DFT results

At the DFT (r2SCAN) level, orthorhombic Tl3VSe4 (thallium vanadium selenide) (space group #62) shows an energy of formation of -0.65 eV/atom. At the r2SCAN+rVV10 level, PbSn2PoTe2 (space group Pnma) shows an energy of formation of -0.27 eV/atom. According to DFT (r2SCAN), monoclinic K2GaAlSn4 intermetallic (space group #9) has an energy of formation of -0.21 eV/atom. At the DFT (r2SCAN) level, Tl2Ta3NbO11 (space group C2/c) shows an energy of formation of -2.69 eV/atom. According to DFT (r2SCAN), Sc2ZrTe2 (space group I4/mmm) has an energy of formation of -0.92 eV/atom. At the DFT (r2SCAN) level, stannite-type ZnCu2GeSe4 shows an energy of formation of -0.43 eV/atom. According to DFT (r2SCAN), cubic Ti7NbN8 (titanium niobium nitride) (space group #225) has an energy of formation of -1.85 eV/atom. At the DFT (r2SCAN) level, cubic Rh4Be3Al intermetallic (space group #229) shows an energy of formation of -0.76 eV/atom.